DFT results

a-InGaZnO4:F_i, at a site where it rests at charge -1 as a fluoride ion, with F bonded to Ga at 1.92 Å, Zn at 2.12 Å, Fermi level at the conduction band minimum, against ½F2 by HISS (remark: a learned potential made the glass; not checked against measurements; one site in one model) => E_form, charge state -1 -3.78 eV
CH3C(CH2)CH2 adsorbed on Ru(0001) by r²SCAN+rVV10//rev-vdW-DF2 (remark: the same calculation in rev-vdW-DF2 missed its lab check) => formation energy relative to CH4(g) and H2(g) 2.08 eV
BC adsorbed on Mo(321) by r²SCAN+rVV10//rev-vdW-DF2 (remark: the same calculation in rev-vdW-DF2 missed its lab check) => formation energy taking BH3(g), CH4(g) and H2(g) as reference states -0.87 eV